Calculated properties

cubic Y2O3, Zn_Y center, Y site with O coordination number 6 and average bond distance 2.28 Å, supercell moment 1 μB for charge 0, 0 μB for charge -1 / HSE (remark: the same atoms are lower as another defect; the host also self-traps holes; such energies were too low in their lab check) / vertical optical emission energy, defect to valence band, charge -1 before capture 0.10 eV / optical ionization energy (vertical) for hole detrapping from charge 0 2.31 eV
amorphous In-Zn oxide (In:Zn = 1:2), O atom (bonded to 1 In and 3 Zn; 3.23 Å from the defect) at an O vacancy holding one H (charge -1; as H on metal; the missing O was bonded to 4 Zn; nearest metals Zn at 1.7 Å, Zn at 1.7 Å, Zn at 1.9 Å, Zn at 2.3 Å and Zn at 3.2 Å) / LAK on r²SCAN geometries (remark: such values missed their lab check; a learned potential made the glass; it may ionize in a larger cell; metals trap two of the electrons, and in HSE06 such forms are almost never as stable as charge +1) / C_Q(¹⁷O) 3.32 MHz
amorphous-Al2O3/β-Ga2O3(-201) stack, O atom (bonded to 3 Al at 1.75 to 1.99 Å; 2.7 Å from the defect's centre; 1.3 Å into the amorphous Al2O3 from the interface) at an O vacancy with added H (charge +1; 0.9 Å into the amorphous Al2O3 from the interface) in a stack / HSE06 ΔSCF (remark: atoms' shifts narrowly missed their lab check; one small model of the interface; the glass has partly ordered) / XPS binding-energy shift of O 1s from the same atom's defect-free value 0.56 eV
AuAl2 (Fm-3m), freestanding 1.06-nm-thick (110)-oriented thin film, 5-layer slab at 300 K, current in the [1-10] direction / PBEsol on rescaled r²SCAN geometries (remark: not checked against measurements) / Sharvin conductance per unit width with EF shifted by -0.2 eV 10.3 G₀/nm / Sharvin conductance per unit width with EF shifted by -0.1 eV 10.3 G₀/nm / Sharvin conductance per unit width with EF shifted by +0.1 eV 8.63 G₀/nm / Sharvin conductance per unit width with EF shifted by +0.2 eV 8.31 G₀/nm
gaseous Si(CH2tBu)F3, name: trifluoro(neopentyl)silane / CCSD(T)//ωB97X-D3(BJ) (remark: not checked against measurements) / first vertical ionization energy 11.43 eV / adiabatic IE to a weakly bound cationic complex of fragments 10.00 eV
TiSi2 (Cmcm), Br migration by the interstitial mechanism, at rest Br takes a site of Si and pushes that atom out, in the slowest direction, along [010] / r²SCAN+rVV10 + harmonic transition-state theory on rescaled r²SCAN geometries and vibrations (remark: not checked against measurements; the lowest interstitial has a host atom off its site, which may take a high barrier to reach; the small cell strains the saddle, raising its energy; the barrier for three-dimensional diffusion is at rougher settings; one hop wasn't confirmed by a DFT saddle, so a barrier may be higher; a lower path may have been missed; most of the impurity would be trapped at vacancies, so a measured diffusivity would be lower; reaching this path from the most stable site may cost more) / log₁₀ D (D in m²/s) at 100 °C -35.4 / log₁₀ D (D in m²/s) at 400 °C -22.7 / log₁₀ D (D in m²/s) at 800 °C -16.8 / Arrhenius activation energy Ea of diffusion at 400 °C 2.11 eV / base-10 logarithm of the Arrhenius prefactor for diffusion in m²/s at 400 °C -6.9
N diffusion along the Σ9 (221)[1-10] symmetric tilt grain boundary in bcc Mo / GGA-PBEsol (remark: the same calculation in r2SCAN missed its lab check) / activation energy Q for diffusion parallel to [1-10], incl. any defect formation 1.41 eV / activation energy Q for diffusion parallel to [11-4], incl. any defect formation 2.22 eV / activation energy in the easiest direction minus the bulk value 0.62 eV / activation energy of the triple product sδD_gb minus that of bulk diffusion (easiest direction) -1.73 eV
baddeleyite-type HfO2, Ba_Hf–W_Hf complex, charge -1, spin 1/2, about C1 symmetry, nucleus: Hf with 7 O at 2.06 to 2.19 Å, 3.24 Å from the atom with the most spin / DD-PBE0 on HSE06 geometries (remark: hardly checked against measurements for such a metal; the isotropic part lacks core polarization) / ¹⁷⁷Hf Fermi contact hyperfine interaction 36.2 MHz / axial part (A∥ − A_iso)/2 of the ¹⁷⁷Hf hyperfine tensor 1.31 MHz
Ga_Hf defect near the interface between amorphous HfO2 and the amorphous InGaZn4O7 beneath it, layer: amorphous HfO2, distance from interface 2: 6.0 Å, bonded atoms: 6 O / r²SCAN (remark: one site in one model; a metastable level in HSE06; the glass itself may hold the carrier; involves a charge at which the stack's own anions bond to each other; a charge may be bound only by the small cell; the same calculation in HSE06 missed its lab check) / (+1/0) charge transition level above the a-InGaZn4O7 VBM 1.08 eV
single Rh-for-Ir substitution in the uppermost atomic plane of Ir(100) / r²SCAN+rVV10 on rescaled rev-vdW-DF2 geometries (remark: the same calculation in rev-vdW-DF2 missed its lab check on pure metals; the real surface reconstructs, unlike this one) / substitution energy of Rh for Ir relative to bulk Rh and bulk Ir -0.30 eV / energy of the impurity at this site relative to the same kind of site 3.8 Å deep (negative means more stable here) -0.20 eV
Mo(NH3)I3(ad) → Mo(NH2)I3(ad) + H(ad) on β-Mo2N(001) (Mo/N-terminated) / rev-vdW-DF2 (remark: this method puts whole depositions too far uphill; close to its periodic image, so may depend on the cell's size; the program warned about an electronic state) / ΔE_rxn (species adsorbed separately) -1.42 eV
wurtzite AlN, Si_Al–V_Al complex, charge +1, spin 3/2, about C1 symmetry, nucleus: N with 3 Al at 1.87 to 1.89 Å, with the most spin / HSE (remark: the ground state is unsure) / ¹⁴N A-tensor eigenvalue of smallest magnitude -3.32 MHz / ¹⁴N A-tensor eigenvalue of intermediate magnitude -3.36 MHz / principal ¹⁴N hyperfine coupling constant of largest magnitude 34.3 MHz / core-polarization contribution to the ¹⁴N isotropic hyperfine coupling constant -12.5 MHz